First-principles data

AuHO2, sheet, uniaxial strain of +0.75% parallel to the shortest primitive vector | PBE0@PBE | calculated band gap E_g: 3.71 eV